Computed values

* CrCuS$_4$Sn (Imma, no. 74): HSE06 calculated max. energy gap near E$_F$ 1.126 eV, calculated HOMO-LUMO energy gap ΔE$_{HL}$ 1.126 eV, largest atomic spin magnetic moment 2.995 Bohr magnetons; vs measured: CrCuS4Sn (cubic, Fd-3m): band gap = 0.9 eV
* Li2CoTiO4 (C2/m), (010) surface, 7.4 Å film: PBE average nearest-neighbor distance 1.925 Å, slab thickness between the outermost nuclei 6.358 Å, shortest interatomic distance 1.832 Å
* PbS$_3$SeSn$_3$ (P4/mmm, no. 123): r2SCAN cell volume per atom 25.8 Å^3/atom
* Si3C (Imm2), (110) surface, 9.7 Å film: PET-OMat-S (machine-learned potential) γ$_{surf}$ 1.44 J m⁻²
* Si2AsP, neutral P-on-As antisite (site 2 of 3) in a sheet, 36-atom cell: HSE03 (remark: doubtful) electron affinity χ 3.68 eV
* Al$_2$As$_2$InP (Imm2, no. 44): PBE+D3(BJ) (remark: doubtful: it includes the strain energy of another functional's geometry) enthalpy of formation -0.36 eV per atom
* Li$_4$Mg (C2/m, no. 12): r2SCAN DOS within ~0.2 eV of E$_F$ 0.464 states/eV per atom
* (11-20) AlAsBSb surface (R3m, no. 160), 5.8 Å thick film: PBE electron affinity χ 4.05 eV
* CdI2-type nickel ditelluride: PBEsol DOS within ~0.2 eV of E$_F$ 0.528 states/eV per atom, mean Fermi speed 6.185 10⁵ m/s
* CoFe (Cmmm), (100) surface, 4.2 Å film: PBEsol total magnetic moment per atom 2.31 μ_B/atom
* (110) HgY surface (Pm-3m, no. 221), 13.0 Å thick film: PBEsol (remark: doubtful) DOS within ~0.2 eV of E$_F$ 1.000 states/eV per atom
* (11-20) ordered Ga$_{0.25}$Al$_{0.75}$Sb surface (R3m, no. 160), 6.5 Å thick film: BLYP+D3 electron affinity χ 4.28 eV
* ordered ScAl$_{0.5}$In$_{0.5}$O$_3$ (Cm, no. 8): MACE-MPA-0 (machine-learned potential) (remark: doubtful: the cell and its end members may not have kept one structure) ΔE$_{mix}$ vs. C2/m ScAlO$_3$ and C2/m ScInO$_3$ 43.07 meV per atom
* (010) ordered In$_{0.5}$Ga$_{0.5}$N surface (R-3m, no. 166), 6.4 Å thick film: r2SCAN workfunction 4.76 eV
* N$_7$Sc$_4$Y$_3$ (R3m, no. 160): HSE06+D3(BJ) calculated max. energy gap near E$_F$ 0.893 eV, calculated HOMO-LUMO energy gap ΔE$_{HL}$ 0.893 eV
* Au2Ge2Te5 (P-3m1), (11-20) surface, 6.3 Å film: PET-OMAD-S (machine-learned potential) γ$_{surf}$ 0.45 J m⁻²
* BiGeSbSe$_4$ (R3m, no. 160), two-dimensional (2D) nanosheet, layer number N = 1: PW91 (remark: doubtful) electron affinity χ 5.02 eV
* PtNiSi2 (Pmn21), (100) surface, 6.9 Å film: LDA DOS within ~0.4 eV of E$_F$ 0.424 states/eV per atom
* TlBiSe2 (R-3m), neutral Bi interstitial, 28-atom cell: PBE maximum change in position of a host atom 1.505 Å
* Heusler ScCu2In (Fm-3m), (110) surface, 6.7 Å film: PBEsol average nearest-neighbor distance 2.705 Å, slab thickness between the outermost nuclei 4.486 Å, shortest interatomic distance 2.695 Å
* (001) body-centered cubic tantalum surface, 10.0 Å thick film: PBE γ$_{surf}$ 2.50 J m⁻²; vs measured: Ta (bcc, Im-3m): mean surface energy = 2.8 J/m²
* (010) ordered Zr$_{0.5}$Ti$_{0.5}$O$_2$ surface (P2$_1$/m, no. 11), 5.8 Å thick film: AM05 electron affinity χ 3.33 eV
* ordered ZrSnS$_2$Te$_{0.5}$Se$_{1.5}$, two-dimensional (2D) nanosheet: PBEsol DOS within ~0.4 eV of E$_F$ 0.211 states/eV per atom
* ZrMoS4 (P-6m2), neutral S vacancy (next to 3 Mo), 24-atom cell, from the pure elements: LAK (remark: doubtful: it includes the strain energy of another functional's geometry) formation enthalpy 3.12 eV